Crystal; Space group; Theory; Enthalpy of formation [eV/atom]
Mg₂AgAu; Fm3̄m; r²SCAN; -0.43
CsPCl4; C2/m; r2SCAN+rVV10; -1.31